crystal; symmetry; system; functional; remark; result
Br6 Ge2 K1 Tl1; R3; -; GGA-PBEsol; -; enthalpy of formation -0.98 eV/atom
inverse Heusler Ti2CoGe; -; -; DFT-LDA; -; net magnetic moment μ 0.69 μ_B/atom
As5 P3; P3m1; under uniaxial strain of +3% in the [11-20] direction; vdW-DF-cx; -; "density of states within about 0.2 eV of the Fermi energy 0.167 states/eV per atom; strain energy E_s 6.344 meV atom⁻¹; σ (uniaxial, tension positive) 2.863 GPa"
Hf6PtAl2; P-62m; at 8 GPa; PET-MAD-S 1.6 (machine-learned potential); -; lowest zone-center optical phonon frequency (negative if imaginary) 86.27 1/cm
SnNb2O6 (tin niobate); C2/c; under uniaxial strain of -1.2% in the [100] direction; GGA-PBEsol; -; "lowest zone-center optical phonon frequency (negative if imaginary) 63.87 1/cm; one-third of the trace of the high-frequency dielectric tensor 7.000; static refractive index n(0) averaged over directions 2.646"
Li2CdSn; F-43m; -; optB88-vdW; -; density of states within about 0.2 eV of the Fermi energy 0.114 states/eV per atom
BaO (baria); P6_3/m; -; rigid-ion Morse (force field); -; average volume per atom 35.1 Å3/atom
Ti2W3S4Se6; P3m1; -; DFT-LDA; -; density of states within about 0.4 eV of the Fermi energy 0.457 states/eV per atom
Ba4 Ge1 S4 Se4 Si1; Pm; under uniaxial strain of -0.75% in the [010] direction; r2SCAN meta-GGA; -; "longest Ba–neighbour distance in the first coordination sphere 4.110 angstrom; ⟨ε_⊥⟩ 0.186 %"
Cs2 F5 Ni1; P4/mmm; -; HSE06 hybrid DFT; -; "largest normal-mode wavenumber at the simulation cell's Brillouin-zone center 586.8 1/cm; highest spin magnetic moment among all atomic sites 0.881 Bohr magnetons"
B4 Hf1 Ta1; Immm; -; optB86b-vdW; -; average volume per atom 9.5 Å3/atom
Pb4STe3; C2/m; -; rev-vdW-DF2; -; calculated E_g 0.68 eV
Pd5 Pt1 Sc4 Zr2; C2/m; -; PET-OMat-S (machine-learned potential); -; average volume per atom 19.1 Å3/atom
Al1 Cu2 Mg8 Zn1; P422; -; PET-OMat-S (machine-learned potential); -; bulk modulus B_0 50 GPa
Al1 Mg2 Na1 S4; I-42m; -1.2% (100) biaxial strain; DSH; -; calculated E_g 5.53 eV
TaC (tantalum(IV) carbide); P-62m; -; HSE06 hybrid DFT; -; calculated E_g 0.00 eV
Ba2 Cr1 Nb1 O2 S4; I4/mmm; -; r2SCAN meta-GGA; not the ground state; average volume per atom 19.4 Å3/atom
Co1 O2 Se2 Sr2 Zn1; P3m1; -; BLYP; "not the ground state; doubtful: the gap is so narrow that the bands may be inverted"; directional harmonic mean hole mass ⟨1/m_h*⟩⁻¹ 0.542 m0
C1 Mo2 Si2 Y1; P4/mmm; -; SCAN+rVV10; -; enthalpy of formation -0.47 eV/atom
Ca1 La2 Rh1 Sr1; P4/mmm; -; SG4; -; enthalpy of formation -0.22 eV/atom
C1 Mg1 Ni1 Rh2; P4/mmm; -; GGA-PBEsol; -; "elastic stiffness coefficient c33 350.5 GPa; elastic stiffness coefficient c44 77.09 GPa; polycrystalline Poisson's ratio ν (Hill average) 0.295; v_L (polycrystal) 6.541 km s⁻¹; polycrystalline shear wave velocity 3.524 km s⁻¹; Debye temperature (elastic) 509.2 K"
C1 Ge4 Pb1; P3m1; constrained to the SnGe4C lattice; HSE06 hybrid DFT; -; density of states within about 0.2 eV of the Fermi energy 0.142 states/eV per atom
Ge2 Pb1 Sn1; Pmc2_1; -1.6% (001) biaxial strain; PET-OMAD-S (machine-learned potential); -; lowest zone-center optical phonon frequency (negative if imaginary) 18.86 1/cm
Ni3In2Se2 shandite; -; -2.25% (11-20) biaxial strain; r²SCAN+rVV10; -; "density of states within about 0.2 eV of the Fermi energy 0.476 states/eV per atom; strain energy E_s 8.407 meV atom⁻¹; mean biaxial stress (tension positive) -3.629 GPa"